Simulation summary

According to DFT-HSE06, a nitrogen dangling bond with two Ga neighbours and one Al neighbour plus an added H atom, near the interface of Si3N4 grown on the polar faces of Al0.25Ga0.75N (1.0 Å into the Al0.25Ga0.75N from interface 2, the N face, (000-1), of Al0.25Ga0.75N against Si3N4) (remark: one site in one model; shallow levels aren't counted; a lower structure may be missing; a form with H as a separate proton is probably lower) has a stable charge across the gap of Al0.25Ga0.75N of 0.00 e.